Calculated properties

Ba4Nb12O19 (space group I4/mmm); r2SCAN; bulk modulus K: 181 GPa